Simulation summary

rhombohedral ordered AlIn₀.₅Ga₀.₅O₃ (R3)
functional: LDA
remark: doubtful: it includes the strain energy of another functional's geometry
formation energy referenced to the R3c phases of AlInO₃ and AlGaO₃: 17.06 meV per atom